V2S (space group P4/nmm)
functional: r2SCAN meta-GGA
bulk modulus: 65 GPa

Sr10Ca2Al14O32Te (space group I-4)
functional: r2SCAN meta-GGA
bulk modulus: 93 GPa